DFT results

compound, system, method, remark, result
Si_2O≡Si dangling bond near the Si(001)/HfSiO4 interface, "0.6 Å into the Si from interface 2, the lower (001) face of Si against HfSiO4, total charge -1, reaction: Si-H + H in a bond of the channel → bare Si + H2", HSE06 + transition-state theory with a kT/h prefactor, one path at one site in one model; the bonds that change differ from those named; this method missed its lab check, "order of magnitude, log10(k/s⁻¹), of the forward rate with zero-point vibrational energy correction at 125 °C -2.5; order of magnitude, log10(k/s⁻¹), of the forward rate with zero-point vibrational energy correction at 400 °C 4.0; log10 of the ZPE-corrected reverse rate constant in s⁻¹ at 125 °C 7.4; log10 of the ZPE-corrected reverse rate constant in s⁻¹ at 400 °C 9.9"
dangling bond of Ge3≡Ge• type near the Ge(001)/GeO2 interface, "0.9 Å into the Ge from interface 1, total charge 0, reaction: Ge-Cl + H2O → Ge-OH + HCl", r2SCAN + transition-state theory with a kT/h prefactor, one path at one site in one model; not checked against measurements, "order of magnitude, log10(k/s⁻¹), of the forward rate with zero-point vibrational energy correction at 125 °C 2.5; order of magnitude, log10(k/s⁻¹), of the forward rate with zero-point vibrational energy correction at 400 °C 7.0"